DFT results

hexagonal scandium yttrium oxide (ScYO₃) (P6₃/mmc, hexagonal), at 9 GPa | GGA-PBE (remark: doubtful) | electron effective mass m*: 0.69 m₀
orthorhombic hafnium orthosilicate (Cmmm, orthorhombic) | DFT-LDA | electron effective mass m*: 0.53 m₀